OFR2 predicts that tetragonal Hf4WRu in P4/mmm, no. 123 has a density of states N(E) averaged over approximately EF ± 0.4 eV of 1.244 states/eV per atom.

rMGGAC gives trigonal HfNbSeSTe2 in P3m1, no. 156 (superlattice, 2/2 stacking) a density of states N(E) averaged over approximately EF ± 0.4 eV of 0.434 states/eV per atom.